Calculated properties

According to harmonic transition-state theory on RPBE//rev-vdW-DF2, SiFI(ads) → SiI(ads) + F(ads) on CoSi2(110) with mixed Co/Si termination has a log₁₀ of the forward rate constant kf (s⁻¹) at 200 °C of 4.9, a log₁₀ of the forward rate constant kf (s⁻¹) at 300 °C of 6.2, a log₁₀ of the forward rate constant kf (s⁻¹) at 400 °C of 7.2 and a log10 of the backward rate constant in site⁻¹ s⁻¹ at 300 °C and unit coverages of 3.9.

According to r2SCAN+rVV10, the band of the antisymmetric deformation of CH3 bonded to C (the higher in wavenumber of 2 such; 3 modes per cell) at the reacting site after the step AlMe2(OiPr) → AlMe(OiPr)* + Me* on bare (0001)-oriented Ru (computational cell 1.0 nm² in area) (remark: such values missed their lab check in r2SCAN+rVV10; the product may have lower forms) has a mean harmonic wavenumber weighted by IR intensity of 1464 cm^-1 and a harmonic wavenumber ν̃ of the deuterated analogue (D instead of H) of 1056 cm^-1.

At the r2SCAN+rVV10//rev-vdW-DF2 level, the reaction CF2C(O)CC(CF2)O* → CF2C(O)CC(CF)O* + F* on Al/Cu-terminated η2-CuAl(001) (axes b < c < a) (remark: the same calculation in rev-vdW-DF2 missed its lab check; the saddle has no imaginary mode on a rigid slab) shows an activation energy from the adsorbed reactant of 0.31 eV.

At the HSE06 level, polar orthorhombic (Pca21) ZrO2 with Ge on 6.25% of the cation sites and Sn on 6.25% of the cation sites (fully relaxed, single Zr28Ge2Sn2O64 SQS) (remark: not checked against measurements; the polar phase is strongly distorted) shows a theoretical E_gap (counting any defect levels) of 5.63 eV.

According to PBEsol, Ca segregated to the coincidence interface between Mo(001) and TiN(001) (A = 0.79 nm² per solute, coincidence lattice of 8:9 surface meshes, azimuthal rotation 45°, TiN strained by -0.7% and -0.7%) (remark: the same calculation in r2SCAN missed its lab check; an idealized interface, with no sites tried inside the TiN) has a solute-induced change in the work of separation per solute atom in the Rice-Wang model, solute on the Mo side after fracture (negative = embrittling) of -2.19 eV.

According to HSE06 on r2SCAN+rVV10 geometries, tetragonal P42/nmc Hf0.5Zr0.5O2 with Al substituting 6.25% of the cation sites and F substituting 3.12% of the anion sites (fully relaxed, single Hf15Zr15Al2O62F2 SQS) (remark: not checked against measurements) has a theoretical E_gap (counting any defect levels) of 5.84 eV.

According to r2SCAN+rVV10, tetragonal (P42/nmc) HfO2 co-doped with 6.25 at.% Sc and 6.25 at.% P (cation basis) (fully relaxed, single Hf28Sc2P2O64 SQS) (remark: this method missed its lab check; the tetragonal cell is distorted, and is tetragonal only on average) has an energy referenced to the polar Pca21 structure of -84.7 meV per formula unit.

At the r2SCAN level, Ge_Zr-Sr_Zr in m-ZrO2 (charge -2, atom: Sr with 7 O at 2.30 to 2.54 Å, part of the defect) shows a ground-state q_Bader(Sr) of 1.59 e.

According to LDA, a bilayer of GaSe-type Ga2SSe (S-Ga-Ga-Se from the bottom) on SnS2 in AbC AccA stacking (bottom-up stacking notation, uppercase anions, strained into a commensurate 1×1 cell) (remark: not checked against measurements) has a theoretical E_gap of 0.86 eV.

At the DD-PBE0 + transition-state theory with r2SCAN prefactors level, interstitial H in amorphous Sn-Zn oxide (Sn:Zn = 1:2) (154-atom sample no. 3) (remark: a learned potential made the glass; the activation energy is too high, to judge by measurements on In-Ga-Zn oxides) shows a defect diffusivity at 100 °C in charge state +1, as log10(D in cm²/s) of -17.6, a defect diffusivity at 200 °C in charge state +1, as log10(D in cm²/s) of -14.1, a defect diffusivity at 300 °C in charge state +1, as log10(D in cm²/s) of -11.9 and a defect diffusivity at 400 °C in charge state +1, as log10(D in cm²/s) of -10.4.

At the HSE06 level, an O vacancy in amorphous In-Ga-Sn-Zn oxide (In:Ga:Sn:Zn = 2:1:1:2) (24 sampled electron trap sites, EF at the CBM) (remark: a learned potential made the glass; not checked against measurements) shows a sites stable in the +2 charge state, as a share of all sites of 88 % and a sites stable in the 0 charge state, as a share of all sites of 12 %.

At the transition-state theory on r2SCAN+rVV10 level, a single Hf adatom on Pt(100) (remark: this method missed its lab check on barriers; the prefactor is assumed, and may be tenfold off) shows a per-path rate constant for adatom exchange with a surface atom at 25 °C of 280 s⁻¹, a per-path rate constant for adatom exchange with a surface atom at 100 °C of 28000 s⁻¹, a per-path rate constant for adatom exchange with a surface atom at 250 °C of 5.2e+06 s⁻¹ and a per-path rate constant for adatom exchange with a surface atom at 400 °C of 9.5e+07 s⁻¹.

At the HSE06 level, B_Mg-Na_Mg in MgO in Fm-3m (charge -1, spin 1/2, about Cs symmetry, nucleus: Mg with 6 O at 2.05 to 2.13 Å and 1 B at 2.53 Å, 2.53 Å from the atom with the most spin, mean of 2 alike) shows a magnesium-25 quadrupole coupling constant eQV_zz/h of -1.63 MHz, an EFG asymmetry parameter η of 0.76, a Voronoi atomic spin population ρ of 0.007 electrons, a s-orbital spin population in the atom's PAW sphere of 0.002 electrons and a d-orbital spin population in the atom's PAW sphere of 0.001 electrons.

At the harmonic transition-state theory on optB88-vdW//rev-vdW-DF2 level, the reaction Co(iPr-dad)2* → Co(iPr-dad)* + iPr-dad* on Co/Si-terminated CoSi(100) precovered with 0.6 iPr-dad per nm² (1.56 nm² cell, iPr-dad: 1,4-diisopropyl-1,4-diazabutadiene) (remark: the same calculation in rev-vdW-DF2 missed its lab check on clean surfaces' barriers; close to its periodic image, so may depend on the cell's size; a lower path may have been missed; only an estimate, as no saddle converged; may be too fast, as any rise to the separated fragments isn't counted) shows a log₁₀ of the forward rate constant kf (s⁻¹) at 200 °C of -8.3, a log₁₀ of the forward rate constant kf (s⁻¹) at 300 °C of -4.8 and a log₁₀ of the forward rate constant kf (s⁻¹) at 400 °C of -2.3.

According to r2SCAN+rVV10, the removal of one surface atom as NO(g) on initially clean NbN(100) with 2.6 nm⁻² N exchanged for O (periodic surface cell, 0.78 nm² in area) (remark: not checked against measurements; a rebuilt layer, which a real surface needn't reach; an upper bound) has an energy of removal at the most favourable site found, using surface ligands where any are needed of 7.68 eV.

According to HSE06, C on Si's site near the interface of SiO2 on Si(001) (model 3) (4-coordinated site (all O) in amorphous SiO2, 1.4 Å away from interface 2) (remark: one site in one model; one charge is only metastable; this method missed its lab check) has an Et − Ev (0/-1), Si of 2.67 eV, an Ec − E(0/-1), Si of -1.54 eV, a 0/-1 CTL referenced to the VBM of amorphous SiO2 of 6.73 eV and an energy from the 0/-1 transition level up to the amorphous SiO2 CBM of 0.75 eV.